Task: estimate the DFT-PBEsol result for orthorhombic thorium digermanide in #65.
Answer: bulk modulus B$_{0}$ 99 GPa

Task: estimate the DFT (r2SCAN) result for Ca3GaN3 in P63/m.
Answer: bulk modulus B$_{0}$ 87 GPa

Task: estimate the DFT (r2SCAN) result for Tb6AuTe5 in C2/m.
Answer: bulk modulus B$_{0}$ 58 GPa

Task: estimate the r²SCAN+rVV10 result for monoclinic Rb$_{2}$(OH)Br in #11.
Answer: bulk modulus B$_{0}$ 18 GPa

Task: estimate the r²SCAN+rVV10 result for orthorhombic NaZr$_{2}$Cl$_{6}$F$_{2}$ in #71.
Answer: bulk modulus B$_{0}$ 25 GPa

Task: estimate the DFT (r2SCAN) result for orthorhombic Pd$_{6}$Au$_{5}$As in #71.
Answer: bulk modulus B$_{0}$ 157 GPa

Task: estimate the r²SCAN+rVV10 result for monoclinic Nb$_{6}$C$_{5}$ in #12.
Answer: bulk modulus B$_{0}$ 254 GPa

When Mn3Pt (Pm-3m) is measured, the bulk modulus is 111 GPa.
Task: estimate the DFT (r2SCAN) result for Mn3Pt in P63/mmc.
Answer: bulk modulus B$_{0}$ 120 GPa

Q: What does DFT (r2SCAN) give for CaCdGe in P-62m?
A: The bulk modulus B$_{0}$ is 56 GPa.

Q: What does DFT (r2SCAN) give for Y2PtGe in P21/m?
A: The bulk modulus B$_{0}$ is 95 GPa.

Q: What does r²SCAN+rVV10 give for Ho3TlC in Pm-3m?
A: The bulk modulus B$_{0}$ is 90 GPa.

Task: estimate the r²SCAN+rVV10 result for BaNbO2N in P4/mmm.
Answer: bulk modulus B$_{0}$ 196 GPa

Q: What does DFT (r2SCAN) give for tetragonal Ca$_{2}$Ir in #140?
A: The bulk modulus B$_{0}$ is 56 GPa.

Task: estimate the DFT (r2SCAN) result for monoclinic Au$_{3}$HfTe$_{4}$ in #12.
Answer: bulk modulus B$_{0}$ 22 GPa

Q: What does DFT (r2SCAN) give for MgVSi2O6 in C2/c?
A: The bulk modulus B$_{0}$ is 130 GPa.

Task: estimate the DFT-PBEsol result for rhombohedral Ti$_{6}$GaC in #148.
Answer: bulk modulus B$_{0}$ 128 GPa